Li<sub>8</sub>SiGeO<sub>8</sub> (Amm2), -0.5% uniaxial strain along [010] by PBE → elastic strain energy 0.153 meV/atom, σ (uniaxial, tension positive) -0.711 GPa
Cu2Sb (P4/nmm), -1.5% uniaxial strain along [110], other dimensions held by PET-OMAD-S (machine-learned potential) → elastic strain energy 1.551 meV/atom, σ (uniaxial, tension positive) -2.164 GPa
SnSi<sub>2</sub>Ge<sub>3</sub> (I-4m2), +3% biaxial strain in the (001) plane by PBE (remark: doubtful) → elastic strain energy 14.49 meV/atom
hexagonal WO3 (P6/mmm), +2% uniaxial strain along [1-100] by PET-OMAD-S (machine-learned potential) → elastic strain energy 6.400 meV/atom, σ (uniaxial, tension positive) 6.811 GPa